orthorhombic BaI2(0 0 1) surface (Pnma, No. 62), 5.3 Å thick film by DFT (PBEsol) => surface energy γ 0.09 J/m^2
4H-Ag(0001) surface (P63/mmc, No. 194), 11.7 Å thick film by MACE-MPA-0 (machine-learned potential) => surface energy γ 0.70 J/m^2 [measured: Ag (Fm-3m): mean surface energy = 1.1 J/m²]
Co (Fm-3m), (001) surface, 5.2 Å film by revPBE (remark: doubtful: it includes the strain energy of another functional's geometry) => surface energy γ 2.67 J/m^2 [measured: Co (Fm-3m): mean surface energy = 1.95 J/m² (solid-vapour, near melting point)]
trigonal As2 Mn2 Sr1(11-20) surface (P-3m1, No. 164), 7.9 Å thick film by SevenNet-0 (machine-learned potential) (remark: not the ground state) => surface energy γ 0.65 J/m^2
HfTiO4 (P2/c), (001) surface, 7.6 Å film by r2SCAN meta-GGA (remark: doubtful: it includes the strain energy of another functional's geometry) => surface energy γ 1.25 J/m^2
rock-salt TiN (Fm-3m), (001) surface, 6.3 Å film by r2SCAN meta-GGA => surface energy γ 1.47 J/m^2
rutile-type SiO2(1 0 0) surface, 12.7 Å thick film by DFT (PBEsol) (remark: doubtful: it includes the strain energy of another functional's geometry) => surface energy γ 1.29 J/m^2 [measured: SiO2 (phase not stated): mean surface energy = 0.287 J/m²]
trigonal As1 In3 P2(11-20) surface (P3m1, No. 156), 8.4 Å thick film by revTPSS (remark: doubtful: it includes the strain energy of another functional's geometry) => surface energy γ 0.52 J/m^2